{"compound": "Sn4P5N3", "space_group": "R3", "method": "LAK", "remark": "doubtful: it includes the strain energy of another functional's geometry", "enthalpy of mixing ΔH_mix from the Pa-3 end members SnN2 and SnP2 [meV/atom]": 87.52}
{"compound": "Sn4PN7", "space_group": "R3", "method": "DFT (LDA)", "remark": "doubtful: it includes the strain energy of another functional's geometry", "enthalpy of mixing ΔH_mix from the Pa-3 end members SnN2 and SnP2 [meV/atom]": 118.6}